First-principles data

Sc2AgZn (P4/mmm), Hf substituting for Sc, 1 in 16
functional: HSEsol
average DOS within approximately ±0.4 eV of the Fermi level: 0.543 states/eV per atom

Mn (Cmcm, no. 63), neutral interstitial H, 24-atom cell, from the pure elements
functional: GGA-PBEsol
ΔE$_f$: -0.3 eV

TaNi$_3$ (P6$_3$/mmc, no. 194), neutral Ta vacancy, 24-atom cell
functional: GGA-PBEsol
average DOS within approximately ±0.4 eV of the Fermi level: 0.494 states/eV per atom

NiGe$_4$ (P4/nbm, no. 125), (101) surface plane, 7.6 Å film
functional: r²SCAN
remark: doubtful
average DOS within approximately ±0.2 eV of the Fermi level: 0.309 states/eV per atom

CsAsS$_3$ (Immm, no. 71)
functional: MS1
harmonic mean of the directional hole effective masses: 1.635 m₀

BaAl$_4$O$_7$ (P6$_3$/m, no. 176)
functional: GGA-PBEsol
incompressibility: 159 GPa

ScIn2AlO6 (C2/m), N substituting for O (3-fold site), 1 in 24
functional: GGA-PBEsol
total spin moment m$_s$ of the cell: 1 μ_B
maximum local spin moment: 0.657 μ_B

HfTiS2Se2 (Pm), neutral S vacancy (next to 1 Hf and 2 Ti), 24-atom cell
functional: rev-vdW-DF2
average DOS within approximately ±0.4 eV of the Fermi level: 0.425 states/eV per atom

Cs3RbSc4S8 (R3m)
functional: HSE
formation energy per atom: -1.9 eV atom⁻¹

PtNi12Sb3 (P4/mmm), Co substituting for Ni (site 5 of 5), 8.33% Co
functional: r²SCAN
remark: doubtful: the cells may be in different spin or electronic states, so their differences needn't come from the stated change
unit-cell parameter a: 3.681 Å
unit-cell edge length c: 14.67 Å
doped-site bond distance d$_{avg}$, averaged over the 12 nearest neighbours: 2.606 Å
ΔV/V (per-atom volumes): 0.604 %

Fe2Pt, (001) film, about 11 Å thick, with Ni for the outermost Fe
functional: GGA-PBEsol
magnetic moment: 1.6 Bohr magnetons per atom

PdAgF$_4$ (P2$_1$/c, no. 14), (001) surface plane, 5.6 Å film
functional: GGA-PBEsol
surface formation energy: 0.3 J/m²